Calculated properties

Na4SiGeO6 (Cm, No. 8), 2 + 2 superlattice / HSE06@PBE / calculated band gap: 5.35 eV
HfSnS3Se (P3m1, No. 156) / HSE06@PBE / calculated band gap: 1.25 eV
W2CrMoN4 (P-6m2), 2 + 2 superlattice / DFT-PBE / calculated band gap: 0.00 eV
gallium selenide (GaSe), 2D slab, two layers, turned 180°, Se over a hollow / DFT-HSE06 / calculated band gap: 2.30 eV
RbNaLi2Se4 (P-6m2, No. 187), 3 + 3 superlattice / HSE06@PBE / calculated band gap: 1.40 eV
gallium telluride (GaTe), 2D slab, two layers, parallel, Te over a hollow / PBE0@PBE / calculated band gap: 2.02 eV
CsTaS3 (P63mc) / DFT-PBEsol / calculated band gap: 0.28 eV
PdNiSi2 (Pmn21) / DFT (LDA) / calculated band gap: 0.00 eV
YIrMg (Imma, No. 74) / WC / calculated band gap: 0.00 eV
ordered GaTe0.5Se0.5, 2D slab, two layers, parallel, Te over Se / r2SCAN+D3(BJ) / calculated band gap: 1.34 eV
Ti2TaCrC2 (P6_3/mmc, No. 194) / DFT-PBE / calculated band gap: 0.00 eV
Zr2S2SeTe (P3m1, No. 156) / rSCAN / calculated band gap: 0.00 eV